When Sn3Pb (P-4m2, No. 115) is calculated with r²SCAN+rVV10 (remark: with most of the surface rearranged), the contribution of {001} to the surface area of the equilibrium crystal shape (ECS) is 5.9 %.